Calculated properties

Within r²SCAN, MgGa12 (Im-3, #204) is found to have an average DOS within approximately ±0.4 eV of the Fermi level of 0.351 states/eV per atom.